DFT results

When Si_Hf–Cu_i in monoclinic hafnium oxide (charge 0, C1 symmetry, local vibrational mode: the highest of 2) is calculated with r²SCAN, the KE(O)/KE(mode) for O at 1.64 Å from defect Si (higher ratio of 2 such atoms) is 0.47, the fraction of the mode's kinetic energy localized on the defect's Si atom is 0.30 and the proportion of the vibrational mode's kinetic energy carried by an O neighbour 1.64 Å away from the Si of the defect (lesser share of 2 such neighbours) is 0.15. We ran r²SCAN on Cu_Zn–N_O in wurtzite zinc oxide (charge 0, Cs symmetry, local vibrational mode: the only one, mainly a stretch of Cu-N) (remark: may lie within the host's longitudinal optical band) and found that its fraction of the mode's kinetic energy localized on the defect's N atom is 0.82, its fractional contribution to the mode kinetic energy from a Cu neighbour 1.84 Å away from the N of the defect is 0.08 and its angle between the c axis and the displacement of the defect N atom is 65 °.